{"formula": "rhombohedral indium gallium zinc oxide", "sg": "R3m", "case": "gold dopant on a zinc site (Au_Zn), ordered model, q = +1", "xc": "r2SCAN + T-matrix", "remark": "not checked against measurements; the defect's scattering is probably a little low; a charged defect's resonance can depend on the cell's size; the real, disordered material conducts heat much less well", "minimum resonant phonon-scattering frequency, sharp or broad, from the phase shifts δ(ω) [THz]": 2.1}
{"formula": "an O vacancy in amorphous In-Ga-Zn oxide (In:Ga:Zn = 3:1:1)", "case": "30 sampled sites that can trap electrons, Fermi level at the conduction band minimum", "xc": "HISS", "remark": "a learned potential made the glass; not checked against measurements", "fraction of sites with stable charge state 0 [%]": 57, "fraction of sites with stable charge state +2 [%]": 43}
{"formula": "gaseous MnCp(CO)2(PH3)", "case": "name: dicarbonyl(cyclopentadienyl)(phosphine)manganese", "xc": "B2GP-PLYP-D3(BJ)//ωB97X-D3(BJ)", "remark": "not checked against measurements; the double hybrid and the other functionals disagree; another form is lower in this method; spin-contaminated", "adiabatic electron affinity (AEA) with the anion as a loose complex of fragments [eV]": -1.63}
{"formula": "adsorbate-free InP(110)", "case": "etch step *In + *PH2 + HF(g) → *In-F + PH3(g) (HF turning PH2 into PH3; once the site has reacted with 2 HF), 1.47 nm² slab model", "xc": "HSE06-D3(BJ)//r2SCAN+rVV10", "remark": "not checked against measurements; other bonds change too", "ΔE_rxn (separated reactants → separated products, best site found) [eV]": 0.31}
{"formula": "quartz (silica)", "sg": "P3_221", "case": "phosphorus–hafnium complex (P_Si–Hf_Si), charge 0, spin 1/2, about C1 symmetry, nucleus: O with 1 Si at 1.62 Å and 1 P at 1.65 Å, 1.65 Å from the atom with the most spin", "xc": "hybrid DFT (HSE06)", "remark": "this charge is never the stable one", "l = 1 component of the spin population in the atom's PAW sphere [electrons]": 0.099}
{"formula": "amorphous-state ZrF4", "case": "reaction Zr(OCH3)3* + F* + Si(CH3)3(OCH3)(g) → Zr(OCH3)4* + SiF(CH3)3(g) at a top Zr atom (originally bonded to 6 F), A = 1.39 nm² per surface cell", "xc": "ωB97M-V//r2SCAN+rVV10", "remark": "not checked against measurements; a state may be metastable; one site of one small amorphous model", "ΔE_rxn for the ligand-uptake step [eV]": 0.14}
{"formula": "surface reaction MoO2Br2* → MoO2Br* + Br* over Si-terminated Mo3Si(110) with a preadsorbed Br density of 7.4 per nm²", "case": "lateral cell area: 1.35 nm²", "xc": "RPBE//rev-vdW-DF2", "remark": "only an estimate, as no saddle converged", "ETS relative to the gas-phase reactant [eV]": 3.86}
{"formula": "MgZn7Se8", "sg": "F-43m", "case": "Cu on Mg's site, an ordered alloy, with the pure elements as reservoirs", "xc": "hybrid DFT (HSE06)", "remark": "not checked against measurements", "defect formation enthalpy with the Fermi energy at midgap [eV]": 2.40, "most stable charge state with the Fermi level at midgap [e]": -1, "formation energy in the 0 charge state with the Fermi level at the valence band maximum [eV]": 2.79, "formation energy in the -1 charge state with the Fermi level at the valence band maximum [eV]": 3.65}
{"formula": "an O vacancy in amorphous In-Ta oxide (In:Ta = 5:1)", "case": "mean over sites", "xc": "HISS", "remark": "a learned potential made the glass; not checked against measurements", "minimum activation energy for a single vacancy jump, charge state +2 [eV]": 0.68}
{"formula": "reaction Rh(acac)(cod)* + O* → Rh(CH3C(O)CHC(CH2)O)(cod)* + OH* on Rh(100)", "case": "acac: acetylacetonate, cod: 1,5-cyclooctadiene", "xc": "RPBE//rev-vdW-DF2", "activation barrier with respect to the separately adsorbed reactants [eV]": 1.03}
{"formula": "non-centrosymmetric orthorhombic Pca21 ZrO2 co-substituted with N on 1.56% of the anion positions and H on 1.56% of the anion positions", "case": "relaxed lattice, Zr32O62NH simulation cell", "xc": "DFT (r2SCAN)", "remark": "not checked against measurements", "lattice constant a [Å]": 5.282, "unit-cell parameter b [Å]": 5.072, "unit-cell dimension along the c axis [Å]": 5.103}
{"formula": "one P atom on free-standing monolayer 1H-WSe2 with a double Se vacancy spanning both faces at minimum separation", "xc": "rev-vdW-DF2 on r2SCAN+rVV10 geometries", "remark": "r2SCAN+rVV10 missed the one such barrier measured; bonds of the sheet break open; partly strain, at r2SCAN+rVV10's lattice constant", "saddle-point energy for passage through the sheet relative to the isolated atom [eV]": -3.26, "ETS for crossing the sheet vs an adatom on the pristine sheet [eV]": -2.68}